formula & system & theory & remark & result \\
\hline
neutral Xe atom interacting with a neutral Ir atom in vacuum & classical trajectories on the repulsive branch of the lowest potential curve found, at the stated c.m. energy & scalar-relativistic ωB97M-V & not checked against measurements & momentum transfer cross-section σ$_{mt}$ at a collision energy of 100 eV 5.80 Å²; momentum transfer cross-section σ$_{mt}$ at a collision energy of 300 eV 3.85 Å²; momentum transfer cross-section σ$_{mt}$ at a collision energy of 1000 eV 2.23 Å²; momentum transfer cross-section σ$_{mt}$ at a collision energy of 3000 eV 1.26 Å² \\
neutral S atom interacting with a neutral Ga atom in vacuum & classical trajectories on the repulsive branch of the lowest potential curve found, at the stated c.m. energy & scalar-relativistic PBE0 & not checked against measurements & momentum transfer cross-section σ$_{mt}$ at a collision energy of 100 eV 3.21 Å²; momentum transfer cross-section σ$_{mt}$ at a collision energy of 300 eV 1.88 Å²; momentum transfer cross-section σ$_{mt}$ at a collision energy of 1000 eV 0.981 Å²; momentum transfer cross-section σ$_{mt}$ at a collision energy of 3000 eV 0.463 Å² \\
neutral Si atom interacting with a neutral Zr atom in vacuum & classical trajectories on the repulsive branch of the lowest potential curve found, at the stated c.m. energy & scalar-relativistic Hartree-Fock & not checked against measurements & momentum transfer cross-section σ$_{mt}$ at a collision energy of 100 eV 3.94 Å²; momentum transfer cross-section σ$_{mt}$ at a collision energy of 300 eV 2.30 Å²; momentum transfer cross-section σ$_{mt}$ at a collision energy of 1000 eV 1.09 Å²; momentum transfer cross-section σ$_{mt}$ at a collision energy of 3000 eV 0.514 Å² \\
neutral N atom interacting with a neutral Sc atom in vacuum & classical trajectories on the repulsive branch of the lowest potential curve found, at the stated c.m. energy & scalar-relativistic PBE0 & not checked against measurements & momentum transfer cross-section σ$_{mt}$ at a collision energy of 100 eV 1.96 Å² \\